Simulation summary

Q: What does r2SCAN+rVV10 give for C4N5S3 (P-1)?
A: The net magnetic moment is 0.00 μB per atom.